Relaxed structures from a DFT study of these cases:
- the etch step (*Si)2(*SiH)SiH + F2(g) → (*Si)2SiHF + *SiHF (F2 breaking the Si-Si dimer bond; doped with As; As in place of a subsurface Si, two bonds from the site) on Si(100)-(2×1), with one H on each dimer atom
- the etch step F2(g) → F (on the site's neighbour Si) + F (on the site's own Si), with the surface's Si-Si parted (the first reaction of F2 near the Si-Si dimer bond of (*Si)2(*SiH)SiH; doped with As; As in place of a subsurface Si, two bonds from the site) on Si(100)-(2×1), with one H on each dimer atom

They can include metastable forms, forms that only their symmetry keeps from distorting, and reference structures, such as a clean host or a free molecule. Many lattices were held, and may come from another functional. Learned potentials proposed many of the starting structures, and made any amorphous part.

A slab (1 As, 2 F, 24 H and 55 Si atoms, net moment 1 μB), relaxed in r2SCAN+rVV10 with the first 32 atoms held:
82
Lattice="10.8715 0 0 0 10.8715 0 0 0 25" pbc="T T F"
H 0.806 0.806 6.005
H 6.239 0.804 6
H 1.912 1.912 6.005
H 7.35 1.914 6
H 3.524 3.524 6.005
H 8.957 3.522 6
H 4.63 4.63 6.005
H 10.068 4.632 6
H 0.804 6.239 6
H 6.242 6.242 6.005
H 7.348 7.348 6.005
H 1.914 7.35 6
H 3.522 8.957 6
H 8.959 8.959 6.005
H 4.632 10.068 6
H 10.066 10.066 6.005
Si 0 0 6.928
Si 5.436 0 6.928
Si 2.718 2.718 6.928
Si 8.154 2.718 6.928
Si 0 5.436 6.928
Si 5.436 5.436 6.928
Si 2.718 8.154 6.928
Si 8.154 8.154 6.928
Si 4.077 1.359 8.287
Si 9.513 1.359 8.287
Si 1.359 4.077 8.287
Si 6.795 4.077 8.287
Si 4.077 6.795 8.287
Si 9.513 6.795 8.287
Si 1.359 9.513 8.287
Si 6.795 9.513 8.287
Si 8.132 0.026 9.637
Si 5.467 2.697 9.64
Si 10.863 2.731 9.632
Si 8.148 5.42 9.616
Si 2.691 5.474 9.64
Si 0.04 8.128 9.638
Si 5.392 8.188 9.648
Si 2.744 10.84 9.664
Si 1.38 1.383 10.933
Si 4.038 4.048 10.888
Si 6.83 6.852 10.895
Si 9.539 9.525 10.883
Si 9.469 4.06 10.988
Si 6.786 1.358 11.07
Si 1.369 6.793 11.089
Si 4.063 9.482 11.121
Si 8.176 8.201 12.202
Si 0.032 10.86 12.209
Si 2.717 2.768 12.273
As 5.434 5.436 12.257
Si 8.184 2.706 12.425
Si 10.764 5.437 12.354
Si 5.415 0.027 12.476
Si 2.732 8.094 12.559
Si 1.202 3.963 13.604
Si 9.603 1.269 13.678
Si 3.995 1.477 13.738
Si 6.821 4.132 13.728
Si 9.456 6.91 13.661
Si 6.92 9.515 13.663
Si 1.305 9.594 13.732
Si 4.225 6.73 13.906
F 1.902 5.078 14.575
Si 2.208 0.528 14.945
Si 0.472 2.188 14.936
Si 7.709 5.994 14.895
Si 6.074 7.755 14.897
Si 10.374 8.673 14.917
Si 8.686 10.384 14.912
Si 5.147 3.081 15.003
Si 4.194 5.127 15.72
H 5.813 2.47 16.195
H 2.582 0.154 16.341
H 0.06 2.603 16.308
H 8.086 5.586 16.279
H 5.707 8.125 16.295
H 10.72 8.27 16.311
H 8.29 10.768 16.299
H 5.315 5.638 16.568
F 3 5.057 16.787

A slab (1 As, 2 F, 24 H and 55 Si atoms, net moment 1 μB), relaxed in r2SCAN+rVV10 with the first 32 atoms held:
82
Lattice="10.8715 0 0 0 10.8715 0 0 0 25" pbc="T T F"
H 0.806 0.806 6.005
H 6.239 0.804 6
H 1.912 1.912 6.005
H 7.35 1.914 6
H 3.524 3.524 6.005
H 8.957 3.522 6
H 4.63 4.63 6.005
H 10.068 4.632 6
H 0.804 6.239 6
H 6.242 6.242 6.005
H 7.348 7.348 6.005
H 1.914 7.35 6
H 3.522 8.957 6
H 8.959 8.959 6.005
H 4.632 10.068 6
H 10.066 10.066 6.005
Si 0 0 6.928
Si 5.436 0 6.928
Si 2.718 2.718 6.928
Si 8.154 2.718 6.928
Si 0 5.436 6.928
Si 5.436 5.436 6.928
Si 2.718 8.154 6.928
Si 8.154 8.154 6.928
Si 4.077 1.359 8.287
Si 9.513 1.359 8.287
Si 1.359 4.077 8.287
Si 6.795 4.077 8.287
Si 4.077 6.795 8.287
Si 9.513 6.795 8.287
Si 1.359 9.513 8.287
Si 6.795 9.513 8.287
Si 8.134 0.019 9.637
Si 5.474 2.684 9.638
Si 10.869 2.733 9.637
Si 8.169 5.404 9.636
Si 2.683 5.475 9.638
Si 0.019 8.134 9.637
Si 5.404 8.169 9.636
Si 2.732 10.869 9.637
Si 1.384 1.385 10.947
Si 4.024 4.025 10.861
Si 6.817 6.817 10.911
Si 9.515 9.515 10.902
Si 9.524 4.075 11.026
Si 4.075 9.524 11.026
Si 6.804 1.352 11.073
Si 1.352 6.804 11.074
Si 0.006 0.005 12.208
As 5.392 5.392 12.246
Si 8.162 8.161 12.226
Si 2.747 2.747 12.288
Si 8.205 2.713 12.418
Si 10.844 5.429 12.436
Si 2.714 8.204 12.419
Si 5.431 10.843 12.435
Si 9.601 1.28 13.698
Si 4.016 1.387 13.704
Si 1.388 4.015 13.707
Si 6.807 4.11 13.711
Si 4.112 6.806 13.713
Si 9.441 6.874 13.696
Si 6.875 9.44 13.696
Si 1.28 9.6 13.699
Si 2.207 0.503 14.929
Si 0.504 2.206 14.929
Si 7.654 5.955 14.907
Si 5.957 7.653 14.908
Si 10.363 8.667 14.905
Si 8.667 10.364 14.905
Si 5.592 2.555 14.972
Si 2.545 5.603 14.972
H 6.631 1.568 15.387
H 1.55 6.648 15.352
H 2.586 0.119 16.318
H 0.119 2.583 16.32
F 5.006 3.173 16.33
H 8.009 5.545 16.296
H 5.547 8.006 16.297
H 10.727 8.297 16.304
H 8.295 10.729 16.303
F 3.136 5.044 16.354
